[r²SCAN+rVV10//rev-vdW-DF2] reaction Al(iPr-amd)(CH3)2* → Al(iPr-amd)(CH3)* + CH3* on Co(0001), iPr-amd: N,N'-diisopropylacetamidinate (remark: this method puts whole depositions too far uphill): reaction energy with each species adsorbed separately = -0.89 eV
[RPBE] Σ5 (310)[001] STGB in fcc Cu, 0 K tensile test along the boundary normal without Poisson contraction, 40-site bicrystal, smallest width 3.6 Å, boundary separation 12 Å, cutoff energy 520 eV, strain referenced to the pristine bicrystal length, tensile positive (remark: not fully relaxed): axial stress at an applied strain of 16.5% = 8.6 GPa, axial stress at an applied strain of 18% = 8.4 GPa
[r²SCAN+rVV10] Si(111), with one H on each top Si atom, etch step (*Si)3SiI + I2(g) → (*Si)2SiI2 + *SiI (I2 breaking the Si-Si back bond), 1.15 nm² cell (remark: its k-points omit Γ, so the gap may be too wide): computed electronic band gap of the thin slab prior to the step, with surface states included = 1.43 eV
[PBEsol on r²SCAN+rVV10 geometries] CoSi2(001)/Pca2_1-Hf0.5Zr0.5O2(001)/CoSi2(001) junction in short circuit with Si termination of both electrodes, 8 cation planes thick, ordered alloy, fluorite-type CoSi2 strained to fit the film, abrupt single-domain model, polarization counted from cubic fluorite, with 1/2 O added and 1/2 H added for each outermost cation at its top interface, polarized away from the top interface (remark: not checked against measurements; the electrode is strained by up to 5.1%; an electrode reconstructed): electric field across the film thickness (negative when opposing the polarisation) = -3.9 MV/cm
[r²SCAN + T-matrix and Boltzmann transport] zinc-blende GaAs (F-43m), interstitial F, charge +1, no free-carrier scattering, 1e20 defects/cm³ (remark: this method missed its lab check on dopants that give free carriers; the defect's scattering is probably a little low; rough, as an atom is too loosely held to be harmonic; its structure depends on the supercell's size): relative reduction in κph (300 K) = 44 %, extra thermal resistivity at T = 300 K = 18 m K/kW
[ωB97M-V/SMD//B3LYP-D4] aqueous-phase scission of the tungsten–oxygen bond in WO2(OH)-OWO2OH (a molecular model for WO3) by the HF2⁻ ion, plus 3 explicit H2O, etchant conc. 1 M, route beginning with attachment of the incoming group to the metal (remark: this method missed its lab check; includes the metal's uptake of water; the metal may hold too few waters; forms with a further bridge, which can be much lower, were left out): ΔGPC relative to isolated reactants (T = 25 °C) = -82.8 kJ mol⁻¹
[DD-r²SCAN] monoclinic HfO2, S_O-Sn_Hf pair, lowest-energy structure taken separately for each charge (remark: not checked against measurements): lowest principal value of the force dipole tensor at defect charge q = 0 (positive when it dilates the crystal) = 1.1 eV, P2 (q = 0), elastic dipole tensor eigenvalue with P1 ≤ P2 ≤ P3 (positive for expansion) = 17.0 eV, maximum eigenvalue of the elastic dipole tensor Pij for q = 0 (positive = expansive) = 20.4 eV
[HSE06 (relaxed in HSE06)] H_i defect in amorphous In-Sn-Zn oxide, cation ratio In:Sn:Zn = 4:1:1, site-averaged (remark: a learned potential made the glass; not checked against measurements; in r2SCAN it would probably ionise first at some sites; a larger cell would probably lower r2SCAN's barrier at some sites): minimum one-step diffusion barrier for H hopping between metal neighbors in the -1 charge state = 0.75 eV
[PBEsol on HSE06 geometries] SiO2 on the (001) surface of Si0.75Ge0.25 constrained in plane to the silicon lattice, O vacancy (charge 0; 5.6 Å into the amorphous SiO2 from the interface; nearest its centre are Si at 1.3 Å, Si at 1.3 Å and O at 2.3 Å) in a stack (remark: atoms' shifts narrowly missed their lab check; one small model of the interface; the alloy is an ordered stand-in): defect-induced Si 2p BE shift in the initial-state approximation (one atom, 4.1 Å from the defect center) = 0.07 eV
[r²SCAN+rVV10] bare (0001) β-Si3N4, Cl atom (bonded to Ta, and to Si of the surface; Cl-Ta 2.45 Å, Cl-surface Si 2.24 Å; one of 2 alike) of intact adsorbed TaCl5, surface coverage 0.67 nm⁻² (remark: the surface is metastable, as it has a lower form; partly dissociated, with a bond stretched by over 18%): z − z(top heavy atom of the adsorbate-free surface) = 1.6 Å
[RPBE//r²SCAN+rVV10] GaF3 (bulk) (R-3c), etch reaction GaF3(s) + 2 PEt3(g) → GaF3(PEt3)2(g) (remark: only r2SCAN+rVV10 has a lab check's verdict): overall reaction energy per atom removed = -0.54 eV
[hybrid DFT (HSE06)] MgO (Fm-3m), F on O's site next to Ti on Mg's site, charge 0, spin 3/2, about Cs symmetry, nucleus: Ti with 5 O at 2.22 to 2.23 Å and 1 F at 2.28 Å, part of the defect and with the most spin (remark: not checked against measurements): ⁴⁷Ti quadrupolar coupling constant = 32.6 MHz, ηQ = 0.46
[PBEsol ΔSCF on r²SCAN+rVV10 geometries] hydroxylated α-Al2O3(0001) surface with 15.3 bridging OH groups per nm², C atom (in a molecule with no bond to the surface; bonded to 2 C and Si) of intact adsorbed SiPh(OMe)3, surface coverage 0.73 nm⁻² (remark: not checked against measurements): core-level C 1s binding-energy shift (relative to C bonded to 2 C and Si in gaseous SiPh(OMe)3) = -0.35 eV
[hybrid DFT (HSE06)] 4H-SiC, Si_C-Si_C pair, lowest-energy structure taken separately for each charge (remark: not checked against measurements): V_rel (q = +1, EF = VBM) = 28.6 Å^3, defect relaxation volume in charge state +1 at EF = E_CBM = 29.0 Å^3, change in formation energy per unit tensile biaxial strain in the (001) plane for charge state +1 with the Fermi level at the valence band maximum = -678 meV/%, lowest slope of formation energy vs. tensile strain among defect orientations, uniaxial stress along [100], charge +1, Fermi level at the valence band maximum = -331 meV/%, strain coefficient of the formation energy (tension positive) for uniaxial loading along [100] with free lateral relaxation, most positive over orientations, charge +1, Fermi level at EV = -143 meV/%
[DFT (r2SCAN)] amorphous phase of In-Ga-Zn-O with 2:1:3 cation stoichiometry, In atom (bonded to 5 O; 3.96 Å from the defect) at an O vacancy holding one H (charge +1; as H on metal; the missing O was bonded to 2 In, 1 Ga and 1 Zn; nearest metals Ga at 1.7 Å, In at 2.2 Å, In at 2.5 Å, Zn at 2.5 Å and Ga at 3.2 Å) (remark: such values missed their lab check, which had only other elements; a learned potential made the glass): QCC C_Q for In-115 = 285 MHz, asymmetry parameter η of the electric field gradient tensor = 0.29
[DLPNO-CCSD(T)/CBS//B3LYP-D4 plus ωB97M-V/SMD solvation] aqueous cleavage of the Si-Si bond of SiF3-SiH2PH2 (a cluster model of phosphorus-doped silicon) by OH⁻, 3 additional explicit water molecules, 1 M etchant, associative mechanism (remark: this method missed its lab check): maximum Gibbs energy rise from the reactants or any minimum to a later transition state at 25 °C = 70.1 kJ mol⁻¹, log10 of the reaction rate per bond in 1/s from the Eyring equation at 25 °C with 1 M etchant = 0.5
[LC-ωPBE-D3(BJ)/SMD//B3LYP-D4] the aqueous cleavage of the Y-O bond of YF2(H2O)-OY(OH)2(H2O) (a cluster model of Y2O3) by F⁻, 3 further explicit waters, etchant at 1 mol/L, a path on which the metal first binds the new group (remark: this method missed its lab check; the change with temperature is unreliable; the metal has fewer neighbors than in many solids, so may react far more easily than its film; the metal may hold too few waters; ωB97M-V's barriers on metals are below measured ones; forms with a further bridge, which can be much lower, were left out): log10 of the reaction rate per bond in 1/s from the Eyring equation at 80 °C with 1 M etchant = 7.1
[G0W0@r²SCAN + r²SCAN+rVV10 relaxation energies] triclinic ordered GeSe0.25S0.75 (P-1, No. 2), Pd_Ge, at the 2i position of the ordered alloy, a site surrounded by 2 S and 1 Se atoms at 2.48 Å on average (remark: less sure for a partly filled d or f shell; a charge may not be stable; not converged with the cell's size; not checked against measurements): (-/0) acceptor level above the valence band = 0.67 eV, (2-/-) double acceptor level above the valence band = 0.90 eV
[DFT (r2SCAN)] F on N's site with added H near the interface of SiO2 on the polar faces of GaN, 3.2 Å from the SiO2/Ga-face GaN(0001) interface (interface 1), on the GaN side (remark: one site in one model; not checked against measurements): energy gained by moving H from an interstitial site 4.8 Å into GaN to the bound site, EF at the gap centre of GaN = 0.60 eV, ΔEb (positive if bound) with respect to H_i 4.8 Å deep in the GaN, EF = E_CBM(GaN) = 1.84 eV
[HSE06 on r²SCAN geometries] rearranged form of hydroxylated hexagonal La2O3(0001), with OH, recoil ejection of OH from the surface, kick along the outward normal to the group OH as a whole, which has 2 O-La bonds to the surface and whose O lies 0.76 Å below the highest atom, 1.20 nm² cell at 0 K (remark: not checked against measurements): energy cost of removing a neutral OH group with both fragment and surface held rigid = 5.45 eV
[harmonic transition-state theory on RPBE//rev-vdW-DF2] surface reaction CF3C(O)CO_ads → CC(CF3)O_ads + O_ads on single-crystal Ir(100): log10 of the forward rate constant in s⁻¹ at 200 °C = 1.7, log10 of the forward rate constant in s⁻¹ at 300 °C = 3.6, log10 of the forward rate constant in s⁻¹ at 400 °C = 5.0, log₁₀(k_−1/s⁻¹), reverse step, per site with θ = 1 for each reacting adsorbate, T = 300 °C = 3.8
[binary-encounter-Bethe (BEB) theory on G0W0 levels//ωB97X-D3(BJ)] gaseous Ga(CH2SiMe3)Cl2, name: dichloro(trimethylsilylmethyl)gallium (remark: not checked against measurements): Maxwellian electron-impact ionization rate coefficient at Te = 2 eV = 4.7e-16 m³/s, Maxwellian electron-impact ionization rate coefficient at Te = 3 eV = 4.5e-15 m³/s, Maxwellian electron-impact ionization rate coefficient at Te = 5 eV = 3.2e-14 m³/s, Maxwellian electron-impact ionization rate coefficient at Te = 10 eV = 1.8e-13 m³/s
[spin-polarized r²SCAN+rVV10 on geometries relaxed without spin] zero-bias junction of FE ZrO2(001) (Pca2_1) with Zr-terminated ZrN(111) on both sides, d = 8 cation planes, B1-phase ZrN strained to be commensurate with the film, one domain, abrupt junctions, P referred to the cubic fluorite parent phase (remark: the same calculation in HSE06 missed its lab check; the electrode is strained by up to 6.2%; a band edge is near the Fermi level in r2SCAN+rVV10, so carriers may spill into the film; electrons in the film probably pin an interface's barrier): conduction-band offset from the electrode Fermi level (P away from the interface) = 0.77 eV, n-type SBH (polarization into the interface) = 0.18 eV
[DD-RSH-CAM] cubic ordered ZnSe0.25S0.75 (P-43m, No. 215), Pt_Zn, chemically ordered alloy (remark: spin-orbit coupling matters here, and is left out; less sure for a partly filled d or f shell; a charge may not be stable): (+/2+) double donor level above the valence band = 0.03 eV, (+/2+) double donor level below the conduction band = 3.67 eV